At the r²SCAN+rVV10 level, Pca2₁ HfO<sub>2</sub> with 6.25% Y on cation sites, compensated by vacancies on 1.56% of O sites (epitaxial constraint: polar phase (111), biaxial strain 0%, orientation of lowest energy for this phase, 1 SQS, Hf<sub>30</sub>Y<sub>2</sub>O<sub>63</sub>) shows an effective coordination number of yttrium of 6.4, an average bond distance of Y to its bonded neighbors of 2.255 Å, an effective coordination number of hafnium of 6.7, an average bond distance of Hf to its bonded neighbors of 2.130 Å, an effective coordination number of oxygen of 3.4 and an average bond distance of O to its bonded neighbors of 2.133 Å.